Relaxed structures from a DFT study of Ni(iPr-amd)2 adsorbed on Ni/Si-terminated NiSi(111) precovered with 3.9 Cl per nm²

They can include metastable forms and reference structures, such as a clean host or a free molecule. Learned potentials proposed many of the starting structures, and made any amorphous part.

A slab (Cl6Ni56Si64), relaxed in rev-vdW-DF2 with the first 68 atoms held:
126
Lattice="12.7812 0 0 -2.3901 12.0786 0 0 0 30" pbc="T T F"
Si 12.391 1.375 6
Si 5.402 4.395 6
Si 11.195 7.415 6
Si 4.207 10.434 6
Ni 7.761 0.351 6.214
Ni 0.773 3.371 6.214
Ni 6.566 6.391 6.214
Ni -0.422 9.41 6.214
Si 2.795 2.331 6.349
Si 8.588 5.351 6.349
Si 1.6 8.37 6.349
Si 7.393 11.39 6.349
Si 8.068 2.721 6.425
Si 1.08 5.741 6.425
Si 6.873 8.76 6.425
Si -0.115 11.78 6.425
Ni 10.09 1.681 6.56
Ni 3.102 4.701 6.56
Ni 8.895 7.721 6.56
Ni 1.907 10.74 6.56
Si 5.46 0.657 6.774
Si 11.253 3.677 6.774
Si 4.265 6.697 6.774
Si 10.058 9.716 6.774
Ni 4.741 2.824 7.511
Ni 10.534 5.844 7.511
Ni 3.546 8.863 7.511
Ni 9.339 11.883 7.511
Ni 1.213 1.257 7.78
Ni 7.007 4.277 7.78
Ni 0.018 7.296 7.78
Ni 5.811 10.316 7.78
Si 7.483 0.404 8.517
Si 0.494 3.424 8.517
Si 6.288 6.443 8.517
Si -0.701 9.463 8.517
Ni 8.646 2.4 8.731
Ni 1.658 5.42 8.731
Ni 7.451 8.439 8.731
Ni 0.463 11.459 8.731
Si 10.668 1.36 8.866
Si 3.16 1.75 8.942
Si 3.68 4.379 8.866
Si 8.953 4.77 8.942
Si 9.473 7.399 8.866
Si 1.965 7.789 8.942
Si 2.485 10.419 8.866
Si 7.758 10.809 8.942
Ni 5.182 0.71 9.077
Ni 10.975 3.73 9.077
Ni 3.987 6.749 9.077
Ni 9.78 9.769 9.077
Si 6.345 2.706 9.291
Si -0.643 5.725 9.291
Si 5.15 8.745 9.291
Si -1.838 11.765 9.291
Ni -0.167 1.853 10.028
Ni 5.627 4.873 10.028
Ni -1.362 7.892 10.028
Ni 4.432 10.912 10.028
Ni 9.087 0.286 10.296
Ni 2.099 3.305 10.296
Ni 7.892 6.325 10.296
Ni 0.903 9.345 10.296
Si 8.368 2.453 11.033
Si 1.38 5.472 11.033
Si 7.173 8.492 11.033
Si 0.185 11.512 11.033
Ni 3.753 1.441 11.186
Ni 9.52 4.44 11.222
Ni 2.523 7.485 11.264
Ni 8.344 10.524 11.28
Si 5.754 0.378 11.427
Si 11.037 0.804 11.39
Si 11.549 3.4 11.423
Si 4.547 6.406 11.411
Si 10.366 9.437 11.431
Si 2.833 9.862 11.434
Ni 6.057 2.728 11.546
Si 4.047 3.798 11.472
Ni -0.94 5.74 11.543
Si 9.827 6.808 11.488
Ni 4.854 8.775 11.558
Ni -2.086 11.818 11.622
Si 1.478 1.722 11.756
Si 7.231 4.743 11.8
Si 0.216 7.765 11.773
Si 6.038 10.775 11.755
Ni 6.498 6.938 12.541
Ni 7.611 0.897 12.735
Ni 0.644 3.902 12.736
Ni -0.503 9.988 12.651
Ni 9.949 2.324 12.832
Ni 2.949 5.351 12.832
Ni 8.737 8.364 12.84
Ni 1.763 11.419 12.85
Si 3.531 1.442 13.547
Ni 11.439 0.371 13.561
Si 9.225 4.383 13.627
Si 2.166 7.391 13.641
Ni 3.315 9.461 13.614
Si 7.924 10.379 13.646
Ni 4.593 3.524 13.692
Ni 10.365 6.481 13.717
Ni 1.099 1.552 13.907
Si 6.659 2.603 13.858
Si -0.355 5.562 13.854
Si 5.234 8.365 13.929
Ni 5.619 10.622 13.916
Ni 6.877 4.794 14.01
Si 4.88 5.889 14.009
Ni -0.14 7.761 13.956
Si 10.653 8.842 14.023
Si 11.852 2.643 14.079
Si -1.938 11.257 14.075
Si 3.631 11.747 14.125
Si 8.157 6.617 14.243
Si 9.293 0.547 14.265
Si 2.356 3.569 14.266
Si 1.163 9.67 14.259
Cl 1.248 0.223 15.858
Cl 5.684 0.292 16.114
Cl 11.598 3.193 16.099
Cl 9.086 0.82 16.311
Cl 2.261 3.955 16.31
Cl 0.939 9.714 16.335
